Computed values

Ta₅VN₆ [P6̄, no. 174], ε = +1% along [11̄00], all other strain components zero by PBEsol -> near-Fermi-level density of states (DOS, window half-width ≈ 0.4 eV) 0.184 states/eV per atom, strain energy per atom 1.698 meV/atom, longitudinal stress in uniaxial tension (+) or compression (−) 5.269 GPa
YSc₄N₅ [Immm, no. 71] by PBE -> lattice constant a 3.248 Å, unit-cell parameter b 4.616 Å, c lattice constant 16.27 Å, crystallographic density Dx 4.612 g cm⁻³, average nearest-neighbor distance ⟨dNN⟩ 2.260 Å, shortest center-to-vertex distance in the Sc coordination polyhedron 2.242 Å
MnCoNi₂ [Pmmm, no. 47], (001)-plane biaxial strain: -2.4% by LDA (remark: not the ground state; doubtful) -> volume 9.7 Å^3/atom
Sc₂InAlN₄ [P2/m, no. 10], (001)-plane biaxial strain: -0.5% by LDA -> longest Al bond length in the first coordination shell 2.150 Å, out-of-plane strain normal to (001) 0.238 %
Cs₂Au₂Br₃Cl₃ [Fmm2, no. 42], (100)-plane biaxial strain: -1.2% by SCAN -> computed direct band gap 0.786 eV
GaAlP₂ [R3m, no. 160], pressure: 3 GPa by revPBE+D3(BJ) -> orientationally averaged effective hole mass (harmonic average) 0.285 m_e
TiTaNb₅N₇ [I4mm, no. 107] by PBEsol (remark: doubtful: it includes the strain energy of another functional's geometry) -> formation energy per atom -1.50 eV/atom
CaCdAsI [Pmm2, no. 25], constrained to the CaZnAsI lattice by PBEsol -> computed Eg 0.98 eV